DFT results

Crystal & Symmetry & System & Theory & Remark & Result \\
\hline
magnesium oxide & Fm$\bar{3}$m & Mg-site Ti neighboring Mg-site Ga, charge 0, spin 1/2, about C2v symmetry, nucleus: Ti with 6 O at 2.05 to 2.34 Å, part of the defect and with the most spin & r2SCAN on HSE06 geometries & not checked against measurements; this charge is never the stable one & quadrupole coupling constant eQV_zz/h for titanium-47 25.1 MHz \\
Ge(111), with one H on each top Ge atom & - & etch step (*Ge)GeHCl2 → *GeCl + GeHCl(g) (GeHCl leaving), 1.25 nm² cell & rev-vdW-DF2//r2SCAN+rVV10 & r2SCAN+rVV10 missed its lab check on barriers; a lower path may exist; the saddle may be that of another motion & forward barrier height ΔE‡ 1.13 eV; reverse activation barrier measured from an intermediate state 0.37 eV; overall E$_a$ (max. rise from any state to a later one, incl. desorption) 1.50 eV \\
γ-InSe (R3m) with Sn on 3.12% of the In sites (5.3×10²⁰ cm⁻³) & - & bulk layered crystal, periodic array of neutral dopants, site beside 3 Se and 1 In (in its layer's upper half, along z), at the undoped r2SCAN+rVV10 lattice, site symmetry m, no spin-orbit coupling & LAK on r2SCAN+rVV10 geometries & not checked against measurements; another form is close in energy, and other methods may prefer it & computed gap between occupied and unoccupied bands of the doped supercell at the sampled k-points 0.266 eV \\
zinc blende cadmium telluride & - & Li at an interstitial site, chemical potentials referenced to the elemental phases & rev-vdW-DF2 with HSE06 band edges & a lower state may be missing; not checked against measurements & formation energy with the Fermi level at midgap -1.11 eV; favoured charge state with the Fermi energy at the middle of the band gap 1 e \\
amorphous In-Ga-Zn-O (In:Ga:Zn = 3:2:1) & - & O atom (neighbours Ga at 1.86 Å (which has 4 O), Ga at 1.98 Å (5 O), In at 2.18 Å (6 O), In at 2.26 Å (5 O); 3.97 Å from the defect) at an O vacancy (charge 0; the missing O was bonded to 2 In and 1 Ga; nearest metals In at 1.7 Å, In at 1.9 Å, Ga at 2.6 Å, Ga at 3.1 Å and Ga at 3.4 Å) & r2SCAN with half a core hole & such values missed their lab check; a learned potential made the glass & defect-induced shift of the same atom's O K-edge onset -0.29 eV; E$_{centroid}$(with defect) − E$_{centroid}$(without defect) for the same atom's O K-edge absorption -0.07 eV \\
sublimation Li2(hmds)2(C5H10O)2(s) → Li2(hmds)2(C5H10O)2(g) (C5H10O has SMILES C1CCOCC1) & - & molecular crystal in the P21/c structure, primitive cell of 4 formula units & PBE0-D4//rev-vdW-DF2 & the same calculation in rev-vdW-DF2 missed its lab check on differences between like compounds & sublimation energy excluding zero-point and thermal contributions 125.6 kJ/mol; enthalpy of sublimation at 298 K, estimated as the static sublimation energy minus 2RT 120.7 kJ/mol; D4 contribution to ΔE$_{sub}$ (static) 155.1 kJ/mol \\
F diffusion along the coincidence interface of Rh(111) with Al-terminated α-Al$_2$O$_3$(0001) & - & 3:1 lattice match, 30° rotation, strains of -2.2% and -2.2% in Al$_2$O$_3$ & RPBE & the same calculation in r2SCAN missed its lab check; an idealized interface; some host atoms leave their sites in the lowest form; the cell's two interfaces act on each other across the thin layer & E$_{segr}$ vs the solute in its ground-state site in bulk Rh (<0 = bound) -2.68 eV \\
Mo(110) with no preadsorbed species & - & band of the symmetric Mo-C stretch of CH3 bonded to three Mo (one mode per cell) at the reacting site after the step InMe3 → InMe2* + Me*, simulation cell of 1.1 nm² & rev-vdW-DF2 & the product may have lower forms & mean length of the bonds involved in the stretch 2.333 angstrom \\
silicon-I & - & Mn at an interstitial site neighboring a substitutional Au impurity, charge -1, spin 5/2, about C3v symmetry, nucleus: Si with 4 Si at 2.32 to 2.44 Å and 1 Mn at 2.50 Å, 2.5 Å from the atom with the most spin, mean of 3 alike & PBEsol on HSE06 geometries & not a gapped ground state in this method; sensitive to the k-mesh & net unpaired spin inside the atomic Voronoi polyhedron 0.112 electrons \\
N$_2$H$_4$ on β-Ga$_2$O$_3$(010) with a fluorinated surface of 2.9 terminal and 8.7 bridging F per nm² & - & non-dissociative adsorption, θ = 0.73 nm⁻² & ωB97M-V//r2SCAN+rVV10 & not checked against measurements; the surface is metastable, as it has a lower form; a bond of the surface opens & adsorbate binding energy E$_b$ (more negative = stronger binding) -2.20 eV \\
Bi monomer at a close-packed step on V(110) & - & - & RPBE & the same calculation in r2SCAN+rVV10 missed its lab check on metal adatoms; the adatom is metastable, as it's lower once it enters or rearranges the surface; the program warned about an electronic state & E$_{ad}$ at the lower side of the step edge (isolated-atom reference, negative = stable) -4.103 eV \\
cubic gallium arsenide & - & As vacancy neighboring As-site N, spin state with total moment 0 μB for defect charge +3 and 1 μB for defect charge +2 & r²SCAN & one charge is never the lowest (negative U); one charge would lose its carrier to a band; such energies were too low in their lab check & vertical photoluminescence energy for electron capture at charge +3 0.64 eV; vertical photoionization energy for hole emission from charge state +3 0.31 eV \\
[VO$_2$(C$_2$H$_5$NO$_2$)$_2$(H$_2$O)]⁺(aq) & - & trigonal bipyramidal, singlet, ligand bound by 2 carboxyl O, protonated at amine N ×2; ligand, in any protonation state: glycinate & B3LYP-D4/C-PCM with no outer waters & - & max. harmonic vib. freq. 3783 cm-1 \\
the reaction Hf(NH2)F3* → Hf(NH2)F2* + F* on Hf/N-terminated HfN(100) & - & - & optB88-vdW//rev-vdW-DF2 & the same calculation in rev-vdW-DF2 missed its lab check & activation barrier relative to the adsorbed reactant 1.23 eV \\
Si$_{28}$B$_{24}$N$_{54}$C$_8$H$_{10}$ model of amorphous SiBCN with 8 at.% hydrogen & - & reaction B-C + CH3OH → B-OCH3 + H-C of one molecule with one B-C bond, at one representative 1.55 Å B–C bond, attacked B coordinated by 2 N and 1 C, leaving C by 2 B and 2 Si at 99°, 111° and 118° to that bond & r2SCAN on r2SCAN+rVV10 geometries & the same calculation in r2SCAN+rVV10 missed its lab check on reaction energies; the glass is a bond-switching model; this glass's gap and easiest reactions may be those of defects & energy of reaction from the separated gas molecule and glass, negative when energetically favored 0.36 eV \\
an O vacancy with added F near the interface of Al2O3 on Ge(001) & - & 0.4 Å into the amorphous Al2O3 from interface 1, the upper (001) face of Ge against Al2O3 & HSE06 & one site in one model; its depth differs with its charge & total spin magnetic moment (q = -1) 0.00 μB; shortest bond length of the F atom, to Al, charge state -1 1.730 angstrom; atomic charge of F in the intrinsic atomic orbital basis, charge state -1 -0.57 e \\
α-quartz silica & - & Si-site Hf neighboring O-site F, spin magnetic moments of 0 and 1 μB in charge states +1 and 0, respectively, metastable in charge state +1 & DD-r2SCAN & it has rearranged away from the named sites; one charge is never the lowest (negative U); the carrier changes its orbital on the way; one vibration describes it poorly; other motions may carry the capture; such barriers missed their lab check, and real ones can be far lower & Marcus barrier for electron capture in charge state +1 0.00 eV \\
amorphous In-Ga-Zn-O (In:Ga:Zn = 1:1:4) & - & O atom (bonded to 2 In and 2 Zn; 2.97 Å from the defect) at an O vacancy (charge 0; the missing O was bonded to 2 In and 2 Zn; nearest metals In at 1.5 Å, Zn at 1.8 Å, Zn at 2.2 Å, Ga at 3.0 Å and In at 3.1 Å) & HSE06 on r2SCAN geometries & such values missed their lab check; a learned potential made the glass & ¹⁷O quadrupole coupling constant (C_Q) 2.81 MHz \\
MnCl$_2$ surface with (10$\bar{1}$4) orientation & - & reaction Mn(SCH3)* + Cl* → Mn vacancy + MnCl(SCH3)(g) at a top Mn atom (originally bonded to 5 Cl), cell area 1.58 nm² & RPBE//r2SCAN+rVV10 & not checked against measurements & E$_{des}$ of the etch product 1.17 eV \\
rearranged form of amorphous HfO2 with F & - & recoil ejection of F from the surface, kick along the outward normal to the F atom, which has 2 F-Hf bonds to the surface and lies 1.66 Å below the highest atom, 1.19 nm² cell at 0 K, one trajectory after a recoil of 10.02 eV & r2SCAN molecular dynamics & a learned potential made the glass & F kinetic energy perpendicular to the surface at 5.45 fs 8.84 eV; F kinetic energy perpendicular to the surface at 11.47 fs 6.64 eV; F kinetic energy perpendicular to the surface at 17.28 fs 4.93 eV; F kinetic energy perpendicular to the surface at 25.46 fs 3.54 eV; F kinetic energy perpendicular to the surface at 34.97 fs 2.67 eV; F kinetic energy perpendicular to the surface at 43.86 fs 2.22 eV \\
bare (110)-oriented copper surface & - & ordered monolayer of the carboxylic acid C5H10O2 (R-COOH → RCOO* + ½ H2, R = butyl), molecular coverage 5.58 nm⁻², 1 per periodic cell & BEEF-vdW on rev-vdW-DF2 geometries & not checked against measurements & work function Φ of the uncoated substrate 4.64 eV \\
bare tetragonal SrTiO3(001), SrO-ended & - & recoil ejection of Sr from the surface, kick along the outward normal to the Sr atom, which has 8 Sr-O bonds to the surface and lies 0.19 Å below the highest atom, 1.21 nm² cell at 0 K, one trajectory after a recoil of 11.77 eV & r2SCAN molecular dynamics & - & change in potential energy ΔU at t = 102.47 fs 9.27 eV; change in potential energy ΔU at t = 132.47 fs 9.87 eV; change in potential energy ΔU at t = 171.47 fs 10.50 eV \\
α-AlF3(01-12) at its sixfold site & - & reaction Al(CH3COO)2* + F* + CH3COOH(g) → Al(CH3COO)3* + HF(g) at a top Al atom (originally bonded to 6 F), 1.92 nm² cell & r2SCAN+rVV10 & not checked against measurements; a state may be metastable & ligand-uptake reaction energy 0.15 eV \\
SiH$_4$* + I* → SiH$_3$* + HI* step on Si-terminated TaSi$_2$(10$\bar{1}$2) bearing an I precoverage of 6.5 atoms per nm² & - & A = 1.53 nm² & optB88-vdW//rev-vdW-DF2 & the same calculation in rev-vdW-DF2 missed its lab check on clean surfaces' barriers; the surface itself rearranges; an adsorbed state may be short-lived; the layer rearranges into a higher form than its reference, and a lower one may exist; the barrier may be far too high, as the path may not begin at the reactant's lowest pose; the search may have missed a lower arrangement of the layer & reverse activation energy relative to the separately adsorbed products 0.72 eV \\
gas-phase ion-pair formation e⁻ + ZrPh(OMe)3 → Zr(OMe)3⁺ + Ph⁻ + e⁻ & - & - & ωB97M-V//ωB97X-D3(BJ) & not checked against measurements & thermodynamic threshold energy at 0 K 8.28 eV \\
cerium-doped ZrO$_2$, antipolar orthorhombic phase (Pbca), dopant concentration 12.5% of cation sites & - & lattice-matched to the polar phase's (111) plane under -2% biaxial strain, own minimum-energy orientation, cation disorder from a single Zr$_{28}$Ce$_4$O$_{64}$ SQS & PBEsol & not checked against measurements & energy difference from the polar Pca2_1 film, E − E$_{film}$(Pca2_1) -6.6 meV per formula unit \\
intermediate in the aqueous cleavage of the Si-C bond of Si(OH)2F-CH3 (a cluster model of a low-k organosilicate) by HF with H3O⁺ & - & 3 further explicit waters, etchant at 1 mol/L, its parts already together, associative path; at this point: adduct & B3LYP-D4/C-PCM & - & internuclear distance of the scissile Si–C bond to the leaving group 1.864 angstrom \\
bare Al(111) facet & - & reaction Ta(NMe2)5 → Ta(NMe2)4* + NMe2* (dissociative adsorption), surface supercell of 1.10 nm² & rev-vdW-DF2//r2SCAN+rVV10 & not checked against measurements; a structure isn't fully relaxed & reaction energy with the separated reactants as the zero of energy, to the product -0.29 eV \\
surface reaction SiHBr_ads → SiBr_ads + H_ads on tetragonal MoSi$_2$(110) terminated by both Mo and Si atoms & - & - & harmonic transition-state theory on optB88-vdW//rev-vdW-DF2 & the same calculation in rev-vdW-DF2 missed its lab check on barriers; only an estimate, as no saddle converged & decadic logarithm of the forward rate coefficient in s⁻¹ at 200 °C 9.3; decadic logarithm of the forward rate coefficient in s⁻¹ at 300 °C 9.9; decadic logarithm of the forward rate coefficient in s⁻¹ at 400 °C 10.4; log10 of the reverse rate constant in s⁻¹ at 300 °C, per site at unit coverages 8.4 \\
CO adsorption on CoAl(110) terminated by both Al and Co, bearing 6.6 preadsorbed CO per nm² & - & A = 0.91 nm² & r2SCAN+rVV10//rev-vdW-DF2 & the same calculation in rev-vdW-DF2 missed its lab check on clean surfaces; the slab's lower magnetic state isn't used & adsorption energy ΔE$_{ads}$ (exothermic negative) -1.98 eV; change in adsorption energy relative to the clean surface (positive = weaker binding) 0.55 eV \\
SiH$_3$N(CH$_3$)$_2$/N(CH$_3$)$_2$-covered tetragonal WSi$_2$(112) (Si-terminated, 4.0 N(CH$_3$)$_2$/nm²) & - & A = 1.24 nm² & optB88-vdW//rev-vdW-DF2 & the same calculation in rev-vdW-DF2 missed its lab check on clean surfaces; it binds differently on the clean surface & change in adsorption energy relative to the clean surface (positive = weaker binding) 0.81 eV \\
wurtzite gallium nitride & - & Ga-site Ca neighboring N-site As, charge-state-specific ground-state geometry & HSE06 & its two charges lie on unlike sites or axes; a charge isn't stable at this strain; not checked against measurements & (+1/0) charge transition level above the VBM at +2% biaxial strain in the (001) plane 0.268 eV \\